monoclinic HfO2, space group P21/c, doped with yttrium (6.25% of cation sites) and containing 1.56% compensating oxygen vacancies, film constrained in plane to the (111) net of the polar phase, biaxially strained by +3%, own lowest-energy orientation, alloy modeled by one Hf30Y2O63 SQS; r²SCAN+rVV10; effective coordination number of Y 6.3; mean bond length of Y 2.242 Å; effective coordination number of Hf 6.6; mean bond length of Hf 2.127 Å; effective coordination number of O 3.4; mean bond length of O 2.130 Å
Y-doped antipolar orthorhombic Pbca ZrO2 with 6.25% Y on the cation sites and 1.56% charge-compensating O vacancies on the O sites, film constrained in plane to the (001) net of the polar phase, biaxially strained by -3%, own lowest-energy orientation, alloy modeled by one Zr30Y2O63 SQS; r²SCAN+rVV10; effective coordination number of Y 6.4; mean bond length of Y 2.251 Å; effective coordination number of Zr 6.7; mean bond length of Zr 2.140 Å; effective coordination number of O 3.4; mean bond length of O 2.142 Å
P42/nmc tetragonal Hf0.5Zr0.5O2, Y on 6.25% of cation sites, compensating O vacancies on 1.56% of O sites, film constrained in plane to the (111) net of the polar phase, biaxially strained by -3%, own lowest-energy orientation, alloy modeled by one Hf15Zr15Y2O63 SQS; r²SCAN+rVV10 (remark: the tetragonal cell is distorted, and is tetragonal only on average); effective coordination number of Y 7.1; mean bond length of Y 2.298 Å; effective coordination number of Hf 6.4; mean bond length of Hf 2.116 Å; effective coordination number of Zr 6.3; mean bond length of Zr 2.128 Å